Zn at the Σ19 (116)[1-10] symmetric tilt grain boundary in bcc Mo, one solute atom per 0.61 nm²
functional: PBEsol
remark: the same calculation in r2SCAN missed its lab check
minimum segregation energy over all sites, relative to a substitutional site in bulk Mo (negative if bound): -0.96 eV